WTiSiGe3 [C2], (100) surface, 6.3 Å film | r2SCAN | density of states within about 0.2 eV of the Fermi energy: 0.613 states/eV per atom